Calculated properties

[r2SCAN] Sc5Ni2Au (space group I4/mcm): electron occupation of the 3d subshell per scandium atom = 1.9, centre of gravity of the occupied Sc 3d states with respect to the Fermi energy = -1.66 eV, electron occupation of the 3d subshell per nickel atom = 8.9, centre of gravity of the occupied Ni 3d states with respect to the Fermi energy = -2.30 eV, electron occupation of the 5d subshell per gold atom = 9.6, centre of gravity of the occupied Au 5d states with respect to the Fermi energy = -5.24 eV